First-principles data

C2TaTi3 in P6_3/mmc by r2SCAN => a 3.024 Å, unit-cell parameter c 19.64 Å
AlClO, neutral vacancy on the O sublattice in a sheet, simulation box of 24 atoms by HISS => CBM depth below vacuum 3.61 eV
CInZr2 in R-3m, Sn substitutional on In, 1 out of 7 by r2SCAN => a 3.365 Å, unit-cell parameter c 22.43 Å, doped-site bond distance d_avg, averaged over the 12 nearest neighbours 3.272 Å, relative change in volume per atom -0.234 %
AlB3P3As in Pm, neutral As vacancy, 32-atom cell by r2SCAN => average outward relaxation of the first-neighbor shell around the defect -0.193 Å, maximum atomic displacement in the host lattice 0.924 Å
Al2Co4NbTi in P-4m2, Zr substitutional on Nb, 1 out of 4 by r2SCAN => density of states within about 0.4 eV of the Fermi energy 0.744 states/eV per atom
InSn4Sr in Immm, neutral vacancy on the Sr sublattice, simulation box of 24 atoms by r2SCAN => density of states within about 0.4 eV of the Fermi energy 0.433 states/eV per atom
AlBCu2Se4 in I-4, Pb substitutional on B, 1 out of 4 by PBEsol => substitution energy 0.90 eV
Al2OS5Si2 in Cm by SevenNet-l3i5 (machine-learned potential) => GH 39.54 GPa, modulus of elasticity (Hill average) 98.87 GPa, max. Γ phonon freq. (computed cell) 660.8 1/cm, E_mix (ref. AlSiO3 and AlSiS3, both P-31m) 56.35 meV per atom, Poisson's ratio (Voigt–Reuss–Hill average) 0.250, longitudinal acoustic velocity (polycrystalline average) 6.677 km/s
zinc-blende HgSe in F-43m, Ta substituting for Hg, 1 in 16 by r2SCAN (remark: doubtful: the k-mesh, or the interpolation on it, may be too coarse) => a 6.219 Å, doped-site bond distance d_avg, averaged over the 4 nearest neighbours 2.451 Å, relative change in volume per atom 1.687 %
rock-salt TaC in Fm-3m, Si substituting for C, 1 in 27 by r2SCAN => substitution energy 3.98 eV
Mg5NiZn4 in P4/mmm by PBEsol => heat of formation -0.08 eV/atom
ordered GaAs0.5Sb0.5 in P2_1, (100) slab, 11.4 Å thick film by PBEsol => work function 4.52 eV
ordered BaSe0.2S0.6Te0.2 in Imm2 by MACE-MPA-0 (machine-learned potential) => incompressibility 40 GPa
Pt2Pd2Sn in C2/m, (001) surface, 13.3 Å film by rev-vdW-DF2 (remark: doubtful: it includes the strain energy of another functional's geometry) => specific surface energy 2.04 J m-2
Cd2Cl6Mg in C2/m, 2D form, 1-layer-thick film by r2SCAN+D3(BJ) => cleavage energy 0.19 J m-2
C5SiTa4Zr2 in Pm by r2SCAN => a 5.619 Å, b-axis lattice constant 3.211 Å, unit-cell parameter c 8.642 Å
ordered YTlS0.5Se1.5 in P3m1, neutral vacancy on the S sublattice, 32-atom host supercell, chemical potentials taken from the elemental phases by HSE06 (remark: doubtful: it includes the strain energy of another functional's geometry) => formation enthalpy 4.25 eV
ordered Sn0.5Si0.5O2 in Cmmm, neutral F interstitial defect, simulation box of 24 atoms by PBEsol => calculated ε(lowest unoccupied) − ε(highest occupied) 0.835 eV
AuCaO6Pt2 in C2/m, F substitutional on O (3-fold site), 1 out of 18 by PBEsol => a 7.184 Å, b-axis lattice constant 10.20 Å, unit-cell parameter c 3.367 Å, doped-site bond distance d_avg, averaged over the 3 nearest neighbours 2.156 Å, relative change in volume per atom 1.316 %
La3Pt3Ge in P-1, Sb substituting for Ge, 1 in 4 by optB88-vdW => density of states within about 0.4 eV of the Fermi energy 0.729 states/eV per atom
AgMg2Sr in Cmcm, (001) slab, 16.9 Å thick film by PBEsol => work function 3.33 eV
KNaTeBr6 in P312, (11-20) surface, 14.7 Å film by HISS => valence band maximum below the vacuum level 7.10 eV
IrSi2Ti2 in C2/m by HSE06 => density of states within about 0.2 eV of the Fermi energy 0.443 states/eV per atom
C5Mo2Si2Ti in R3m, neutral vacancy on the Ti sublattice, simulation box of 40 atoms by HSEsol => density of states within about 0.4 eV of the Fermi energy 0.274 states/eV per atom